Calculated properties

formula	symmetry	functional	mean atomic volume [Å^3/atom]
ordered SnS0.5Se1.5	Pm, no. 6	optB86b-vdW	25.4
Cs2 I6 Li1 Sb1	Fm-3m, no. 225	r²SCAN	43.3